DFT results

Crystal & Space group & System & Method & Mean radial displacement of the defect's first coordination shell (positive outward) [Å] & Greatest distance moved by any host atom [Å] \\
\hline
cubic CdF2 & - & neutral V_Cd defect, supercell of 24 atoms & DFT-PBE & 0.211 & 0.211 \\
HfZrO4 & P-4m2 & neutral Zr-on-Hf antisite, 24-atom cell & DFT-PBEsol & -0.006 & 0.019 \\
2H-CuAlO2 & P63/mmc & neutral V_Al defect, -2.4% biaxial strain in the (0001) plane, 32-atom supercell & DFT-PBE & 0.120 & 0.120 \\
CoNi & R-3m & neutral Co_Ni defect, supercell of 32 atoms & DFT-r2SCAN & -0.002 & 0.003 \\